[scalar-relativistic LDA] isolated system of one neutral bromine atom and one neutral yttrium atom, lowest-energy state found, zero impact parameter, as a function of c.m. collision energy (remark: not checked against measurements): distance of closest approach (at 1000 eV) = 0.624 Å, distance of closest approach (at 3000 eV) = 0.445 Å
[r2SCAN+rVV10] tetragonal (P42/nmc) HfO2 with Si on 12.5% of the cation sites, with the dopants filling adjacent cation planes in turn, normal to the polar phase's b axis, stress-free, Hf28Si4O64 cell: mean Born effective charge of Si = 3.90 e, mean Born effective charge of Hf = 5.23 e, mean Born effective charge of O = -2.53 e
[r2SCAN on r2SCAN+rVV10 geometries] a free-standing (100) film of 2 cation layers cut from cubic (Fm-3m) ZrO2, bare, held to its symmetry (remark: not checked against measurements): energy of the crystal that it was cut from relative to the bulk monoclinic (P21/c) phase = 167.6 meV per cation
[ωB97M-V/SMD//B3LYP-D4] OH⁻-induced Si–Si cleavage of Si(SiH3)2(OH)-SiH3 in water (cluster model for Si), 3 additional explicit H₂O, etchant at 1 mol L⁻¹, associative reaction path (remark: this method missed its lab check): Gibbs energy barrier at 25 °C (largest rise from the reactants or any minimum reached first) = 49.0 kJ/mol, log10 of the Eyring rate per bond in s⁻¹ (25 °C, 1 mol/L of etchant) = 4.2, log10 of the second-order Eyring rate constant per bond in L mol⁻¹ s⁻¹ (25 °C, dilute limit) = 6.9
[HISS] monoclinic HfO2 (P21/c), Tc on Hf's site, net spin 1 μB at charge -4 and 0 μB at charge -5 (remark: one charge is never the lowest (negative U); such barriers missed their lab check, and real ones can be far lower): classical capture barrier from the configuration-coordinate curves (electron capture at charge -4) = 0.02 eV, Marcus capture barrier (electron capture at charge -4) = 0.02 eV
[r2SCAN + SOC] Y3Cu4Si4 (Immm, no. 71), relaxed using the r2SCAN functional, a the shortest axis and c the longest: mean Fermi velocity = 6.05 ×10⁵ m/s
[r²SCAN] amorphous indium gallium oxide with an atomic In:Ga ratio of 1:5, O atom (neighbours Ga at 1.89 Å (which has 5 O), Ga at 1.96 Å (4 O), Ga at 2.02 Å (4 O), In at 2.58 Å (5 O); H at 2.29 Å; 1.7 Å from the defect) at an O vacancy holding one H (charge 0; as H on metal; the missing O was bonded to 3 Ga; nearest metals Ga at 1.7 Å, Ga at 1.8 Å, Ga at 2.2 Å, Ga at 3.4 Å and Ga at 3.5 Å) (remark: not checked against measurements; a learned potential made the glass; it may ionize in a larger cell; this form is never the stable one in HSE06): isotropic ¹⁷O hyperfine coupling = -130 MHz, principal ¹⁷O hyperfine value (smallest in size) = -113 MHz, principal ¹⁷O hyperfine value (middle in size) = -114 MHz, principal ¹⁷O hyperfine value (largest in size) = -162 MHz
[r²SCAN] amorphous In-Ga-Zn oxide (In:Ga:Zn = 2:3:1), O atom (bonded to 1 In and 2 Ga; 2.84 Å from the defect) at an O vacancy (charge 0; the missing O was bonded to 1 In, 1 Ga and 1 Zn; nearest metals Ga at 1.4 Å, Zn at 2.0 Å, In at 2.0 Å, In at 3.3 Å and Zn at 3.4 Å) (remark: such values missed their lab check; a learned potential made the glass): quadrupole coupling C_Q of ¹⁷O = 6.51 MHz, field-gradient asymmetry η = 0.18
[transition-state theory with Eckart tunneling on ωB97M-V//ωB97X-D3(BJ)] gas-phase oxidative addition Rh(C2H4)(acac) + SiH2Cl2 → Rh(SiH2Cl)(C2H4)(acac)Cl, acac: acetylacetonate (remark: this method missed its lab check on rates; in ωB97M-V at 300 °C it's limited by collisions, so only an upper bound; overstated, as the saddle lies below the reactants; may be far slower at low pressure): log10 of the rate constant in cm³ molecule⁻¹ s⁻¹ (100 °C, high-pressure limit) = -9.6, log10 of the rate constant in cm³ molecule⁻¹ s⁻¹ (200 °C, high-pressure limit) = -9.5, log10 of the rate constant in cm³ molecule⁻¹ s⁻¹ (300 °C, high-pressure limit) = -9.6, log10 of the rate constant in cm³ molecule⁻¹ s⁻¹ (400 °C, high-pressure limit) = -9.9
[r2SCAN+rVV10] TaF5 on Ru(0001) with one hcp-hollow O per four surface Ru atoms in a (2×2) arrangement, molecular adsorption, coverage 0.99 nm⁻²: shortest bond from adsorbate F to surface Ru = 2.21 Å, shortest bond from adsorbate Ta to surface O = 2.09 Å, largest change in Ta-F bond length on adsorption = 0.136 Å
[HSE06+rVV10 on r2SCAN+rVV10 geometries] isolated Mo atom on a suspended pristine 1T-HfSe2 monolayer (remark: not checked against measurements): barrier to pass through the sheet from where it lands = 2.13 eV
[B2GP-PLYP-D3(BJ)//ωB97X-D3(BJ)] the gas-phase dissociative electron attachment e⁻ + AlH2(vinyl) → AlH2 + C2H3⁻ (remark: not checked against measurements): thermochemical threshold energy at 0 K = 3.28 eV
[r2SCAN on HSE06 geometries] α-quartz silica, (Al(Si)–H(i)) defect complex, charge -1, spin 1/2, about C1 symmetry, nucleus: H with 6 O at 2.24 to 2.48 Å, 1 Al at 2.44 Å and 1 Si at 2.53 Å, part of the defect and with the most spin (remark: this charge is never the stable one): isotropic ¹H hyperfine coupling a = 1430 MHz, axial ¹H hyperfine coupling b (A∥ = a + 2b) = 2.20 MHz, net spin on the atom (in its Voronoi cell) = 0.813 electrons
[HSE06-D3(BJ)//r2SCAN+rVV10] hydroxylated β-Ga2O3(010) with a terminal-OH coverage of 5.8 per nm² and a bridging-OH coverage of 5.8 per nm², reaction O-H* + InEt3 → O-InEt2* + C2H6 (first ligand exchange), surface supercell of 1.37 nm² (remark: not checked against measurements): adsorption energy before reaction (negative if bound) = -1.28 eV, reaction energy (from the separated reactants to the separated products) = -2.20 eV, reaction energy (from the separated reactants to the separated products, at the best site found) = -2.49 eV, reaction energy (from the separated reactants to the adsorbed products, before desorption) = -2.28 eV, desorption energy of the gaseous product = 0.09 eV
[ωB97X-D3(BJ)] gaseous Hf(NMe2)3(OEt), name: tris(dimethylamido)(ethoxo)hafnium: Hirshfeld charge on the Hf atom = 0.73 e, Hirshfeld charge on each dimethylamido ligand = -0.16 e, Hirshfeld charge on the ethoxo ligand = -0.23 e
[r2SCAN+rVV10] (001) SnF4, reaction Sn* + 4 F* + 2 Al(CH3)3(g) → Sn vacancy + SnF2(CH3)2(g) + 2 AlF(CH3)2(g) at a top Sn atom (originally bonded to 6 F), cell area 1.65 nm² (remark: this method missed its lab check on which materials etch): overall reaction energy per atom removed = 1.30 eV